First-principles data

| Crystal | Space group | System | Functional | Volume per atom [Å³ per atom] |
|---|---|---|---|---|
| Ti2Zr2SiGe | Imma, orthorhombic | - | HISS | 17.7 |
| ZrTe2 | R-3m | +0.5% biaxial strain in the (0001) plane | BEEF-vdW | 33.9 |